When orthorhombic Rb<sub>2</sub>NiO<sub>3</sub> (Cmcm) is calculated with DFT (r2SCAN), the net magnetization is 0.00 Bohr magnetons per atom. When MnAuSb (F-43m) is calculated with r2SCAN+rVV10, the net magnetization is 0.00 Bohr magnetons per atom.